Calculated properties

We ran TASK on N on C's site with added H near the interface of nitrided SiO2 on the polar faces of 4H-SiC (6.4 Å into the 4H-SiC from interface 1, the Si face, (0001), of 4H-SiC against nitrided SiO2) (remark: one site in one model; its depth differs with its charge; the same calculation in HSE06 missed its lab check) and found that its +2/0 trap level above the valence band edge of 4H-SiC is 0.82 eV.